Simulation summary

| formula | symmetry | system | functional | surface energy [J/m²] |
|---|---|---|---|---|
| YWTc2(100) surface | Fm-3m | - | r2SCAN+rVV10 | 2.45 |
| L12 ScIr3 | Pm-3m | (111) surface | PBE | 2.01 |
| Sc3PbO | Pm-3m | (110) surface | r2SCAN | 1.00 |
| Ti2W(001) surface | I4/mmm | - | PBE | 1.41 |